We ran DFT (r2SCAN) on SrBi2 in Cmcm and found that its calculated band gap Eg is 0.00 eV. When RbNaZrF6 in P4/nmm is calculated with DFT (PBEsol), the calculated band gap Eg is 6.99 eV. We ran hybrid DFT (HSE06) on SiTeS in R-3 and found that its calculated band gap Eg is 2.82 eV. We ran GW (G₀W₀@HSE06) on antifluorite lithia and found that its calculated band gap Eg is 8.64 eV. When it is measured, the band gap is 8.0 eV (single crystal). We ran hybrid DFT (HSE06) on ordered Hf0.5Zr0.5O2 in I-4m2 and found that its calculated band gap Eg is 5.71 eV. We ran r²SCAN+rVV10 on BaTaS3 in P6_3/mmc and found that its calculated band gap Eg is 0.00 eV. We ran hybrid DFT (HSE06) on cubic double perovskite Cs2InSbBr6 and found that its calculated band gap Eg is 0.45 eV. We ran hybrid DFT (HSE06) on AgCN in R3m and found that its calculated band gap Eg is 4.40 eV. When CaZn2F6 in Aea2 is calculated with DFT (r2SCAN), the calculated band gap Eg is 5.21 eV. When Cs2SiTe3 in C2/m is calculated with hybrid DFT (HSE06), the calculated band gap Eg is 1.82 eV. We ran r²SCAN+rVV10 on InAlTe3 in Cc and found that its calculated band gap Eg is 1.36 eV. When LuSF in P4/nmm is calculated with DD-r²SCANH with spin-orbit coupling, the calculated band gap Eg is 2.81 eV. When Pb2MnSiO6 in P2_1 is calculated with r²SCAN+U, the calculated band gap Eg is 2.18 eV. We ran hybrid DFT (HSE06) on BaY3H5 in P4/nmm and found that its calculated band gap Eg is 0.00 eV. We ran hybrid DFT (HSE06) on CuAu-ordered CuGaS2 in P-4m2 and found that its calculated band gap Eg is 1.74 eV. Experiment gives CuGaS2 (chalcopyrite, I-42d) a band gap of 2.4 eV (direct). We ran r²SCAN+D4 on BiOF in Cmcm and found that its calculated band gap Eg is 3.94 eV. Experiment gives BiOF (P4/nmm) a band gap of 3.64 eV.